Simulation summary

Within DFT-PBEsol, Ti2Bi [I4/mmm] (at 4 GPa) is found to have an electronic density of states near the Fermi level (within about 0.2 eV) of 1.165 states/eV per atom. Within DFT-HSE06, Ba2SrCu3As3 [R32] (-0.5% uniaxial strain along [11-20]) (remark: doubtful) is found to have a calculated E_gap of 0.33 eV. Ti2PtSiGe [Cmmm] was studied in PET-OMat-S (machine-learned potential), where its mean atomic volume equals 15.4 Å³ per atom. Within SOGGA11, intermetallic Pd4AuCuSn2 [Pmmm, No. 47] (biaxially strained by -4.5% in the (001) plane) is found to have a calculated E_gap of 0.00 eV. Within MS-B86bl, Ti3GaC (titanium gallium carbide) [Pm-3m, No. 221] is found to have a calculated E_gap of 0.00 eV. SnPt3Te8 (tin platinum telluride) [P2/m, No. 10] was studied in DFT-PBEsol, where its density ρ equals 9.362 g/cc and its average distance from each atom to its closest neighbor equals 2.720 Å. MgZn3Hg2Te6 (magnesium zinc mercury telluride) [C2, No. 5] (biaxially strained by -0.8% in the (001) plane) was studied in PET-OMAD-S (machine-learned potential), where its strain-induced change in total energy equals 0.550 meV per atom and its average in-plane normal stress (+ tensile, − compressive) equals -0.363 GPa. magnesium titanate [P4mm, No. 99] (constrained to the MgHfO3 lattice) was studied in PBE0, where its calculated minimum direct band gap equals 5.590 eV. Measurements on unstrained MgTiO3 (geikielite, R-3) find a band gap of 3.7 eV. Within EAM (force field), intermetallic TaTiW4 [C2/m, No. 12] (+1.6% [010] uniaxial strain) is found to have a strain-induced change in total energy of 3.445 meV per atom and a uniaxial tensile stress (negative in compression) of 4.161 GPa. Within DFT-r2SCAN, CsLi2Br3 (cesium lithium bromide) [P-4m2, No. 115] is found to have a calculated E_gap of 5.33 eV. intermetallic EuCa2Sn4 [Immm, No. 71] was studied in DFT-r2SCAN, where its mean atomic volume equals 30.9 Å³ per atom. MnAl [Pm-3m] (+0.8% biaxial strain in the (001) plane) was studied in DFT-HSE06 (remark: doubtful), where its mean atomic volume equals 15.0 Å³ per atom. Mn5Fe4Rh [P4/mmm] was studied in DFT-PBEsol, where its density ρ equals 8.939 g/cc, its average distance from each atom to its closest neighbor equals 2.422 Å, its a-axis length equals 2.809 Å, its lattice parameter c equals 14.15 Å and its average distance from the Rh site to its 14 nearest neighbors equals 2.691 Å. Within DFT-PBEsol, Mg4S2SeTe [P3m1] (+2% biaxial strain in the (0001) plane) is found to have a static εr of 8.0. Ru4Si3Ge [R3] (-2.4% uniaxial strain along [1-100]) was studied in DFT-HSE06, where its mean atomic volume equals 13.0 Å³ per atom. SiSn [P-3m1] was studied in DFT (LDA), where its mean atomic volume equals 26.1 Å³ per atom. InB2NSb2 [P3m1, No. 156] (constrained to the GaB2NSb2 lattice) was studied in DFT-HSE06, where its electronic density of states near the Fermi level (within about 0.2 eV) equals 0.044 states/eV per atom, its GH equals 71.16 GPa, its VRH-averaged elastic modulus E equals 184.5 GPa, its C11 equals 272.2 GPa, its C12 equals 96.71 GPa and its C13 equals 75.18 GPa. Within mBEEF, Rb2TaNbO6 (rubidium tantalum niobium oxide) [Imm2, No. 44] is found to have a calculated E_gap of 2.87 eV. intermetallic TiFe5 [F-43m, No. 216] was studied in vdW-DF-cx+SOC (remark: doubtful), where its electronic density of states near the Fermi level (within about 0.2 eV) equals 0.959 states/eV per atom, its maximum site-projected spin moment equals 2.864 μ_B and its highest atom-resolved orbital moment mL in absolute value equals 0.067 μ_B. In3S4 (indium sulfide) [Cmmm, No. 65] (-2% [010] uniaxial strain) was studied in BEEF-vdW (remark: doubtful), where its strain-induced change in total energy equals 2.553 meV per atom. Within DFT-r2SCAN, intermetallic Pd6AgAl2 [Fmmm, No. 69] is found to have a θD from the mean sound velocity of 292.6 K. Pb4CdTe5 (lead cadmium telluride) [C2/m, No. 12] (pressurized to 6 GPa) was studied in DFT-HSE06, where its mean atomic volume equals 29.8 Å³ per atom. Within DFT-PBEsol, intermetallic CeZnIn [P6_3/mmc, No. 194] (biaxially strained by +0.75% in the (11-20) plane) is found to have an a-axis length of 4.787 Å, a lattice parameter c of 6.901 Å, a density ρ of 7.816 g/cc, an average distance from each atom to its closest neighbor of 2.912 Å, a shortest bond length from Ce to its first coordination sphere of 3.242 Å and a d_max from Ce to its first coordination shell of 3.451 Å. Sr2TiOsO6 (strontium titanium osmium oxide) [Fm-3m, No. 225] was studied in DFT-r2SCAN, where its enthalpy of formation equals -2.71 eV atom⁻¹.